bare W(110), reaction Hf(NEtMe)4 → C12H31HfN4* + H* (by C-H scission; Hf(NEtMe)4 = tetrakis(ethylmethylamido)hafnium) at a full inhibitor layer of butanethiol (bound by BuSH → C4H9S* + ½ H2; 6.1 per nm²), 1.48 nm² cell, gas at 10 Pa
functional: transition-state theory on optB88-vdW//r2SCAN+rVV10
remark: not checked against measurements; from a constrained structure, not a true saddle; the final products' energy is unknown; with estimated vibrations
log₁₀ of the net reaction rate per surface site (s⁻¹) at 150 °C, side reactions ignored: -75.6
log₁₀ of the net reaction rate per surface site (s⁻¹) at 250 °C, side reactions ignored: -62.5
log₁₀ of the net reaction rate per surface site (s⁻¹) at 350 °C, side reactions ignored: -53.6

clean Ru(0001), reaction Hf(NMe2)4 → Hf(NMe2)3* + NMe2* (Hf(NMe2)4 = tetrakis(dimethylamido)hafnium) at a full inhibitor layer of benzenethiol (bound by PhSH → C6H5S* + ½ H2; 1.9 per nm²), supercell area 1.57 nm², p_gas = 10 Pa
functional: transition-state theory on rev-vdW-DF2//r2SCAN+rVV10
remark: not checked against measurements; an unconfirmed saddle; the inhibitors move aside, over an unknown barrier; with estimated vibrations
base-10 logarithm of the unimolecular rate constant from the adsorbed state in s⁻¹ at 250 °C: -8.7

amorphous HfO2 with 6.7 OH per nm², reaction O-H* + MoO2Cl2 → O-MoO2Cl* + HCl at a full inhibitor layer of 3-hexyne (bound by hexyne + H* → C6H11*; 2.5 per nm²), less one molecule per cell,, 1.19 nm² cell
functional: r2SCAN+rVV10
remark: not checked against measurements; from a constrained structure, not a true saddle; one patch of a glass that a learned potential made
TS energy relative to separated reactants: -0.99 eV
increase in TS energy caused by the inhibitor, relative to the uninhibited surface, each at its best site: 0.13 eV

bare (100) face of TiN, MoO2Cl2 adsorbed on a full inhibitor layer of 1,3-diisopropylimidazol-2-ylidene (bound by IiPr → C9H15N2* + ½ H2; 1.7 per nm²), less one molecule per cell,, supercell area of 1.78 nm²
functional: transition-state theory on optB88-vdW//r2SCAN+rVV10
remark: not checked against measurements; its electronic state is in doubt; with estimated vibrations
activation energy for molecular desorption from the Arrhenius equation at 400 °C: 4.59 eV
log10 of the rate coefficient for molecular desorption in s⁻¹ at 250 °C: -25.1
log10 of the rate coefficient for molecular desorption in s⁻¹ at 400 °C: -15.2
log10 of the rate coefficient for molecular desorption in s⁻¹ at 550 °C: -9.0

methylated amorphous SiO2 (a model of SiOCH), with 2.8 Si-CH3 and 1.4 OH per nm², carrying the product of O-H* + Ru(dmpd)2 → O-Ru(dmpd)* + Hdmpd, H2 adsorbed, supercell area of 1.45 nm²
functional: transition-state theory on HSE06-D3(BJ)//r2SCAN+rVV10
remark: not checked against measurements; one patch of a glass that a learned potential made; the precursor's own reaction is doubtful; the slab may have a lower form
activation energy for molecular desorption from the Arrhenius equation at 250 °C: 0.44 eV
log10 of the rate coefficient for molecular desorption in s⁻¹ at 150 °C: 10.1
log10 of the rate coefficient for molecular desorption in s⁻¹ at 250 °C: 11.1
log10 of the rate coefficient for molecular desorption in s⁻¹ at 350 °C: 11.8
log10 of the rate coefficient for molecular desorption in s⁻¹ at 450 °C: 12.3

clean Cu(111), reaction Ru(chd)(CO)3 → Ru(chd)(CO)2* + CO* (Ru(chd)(CO)3 = tricarbonyl(1,3-cyclohexadiene)ruthenium) at a full inhibitor layer of aniline (bound by aniline → C6H6N* + ½ H2; 5.4 per nm²), less one molecule per cell,, supercell area 1.48 nm², p_gas = 10 Pa
functional: transition-state theory on rev-vdW-DF2//r2SCAN+rVV10
remark: not checked against measurements; from a constrained structure, not a true saddle; with estimated vibrations
Arrhenius activation energy referenced to the adsorbed state at 250 °C: 2.98 eV
base-10 logarithm of the unimolecular rate constant from the adsorbed state in s⁻¹ at 250 °C: -16.2
log10 of the reactive uptake coefficient at 250 °C: -30.9